DFT results

Task: estimate the r2SCAN ΔSCF result for a Ti vacancy in tetragonal strontium titanate (I4/mcm, no. 140) (charge -4, atom: Sr with 12 O at 2.57 to 2.98 Å, 3.2 Å from the defect) (remark: such values missed their lab check, which had only other elements).
Answer: Sr 3d core-level shift (CLS) referenced to the ideal bulk crystal 0.06 eV, initial-state Sr 3d binding-energy shift with respect to the pristine crystal 0.07 eV and final-state relaxation contribution to the Sr 3d BE shift from the perfect-lattice value -0.01 eV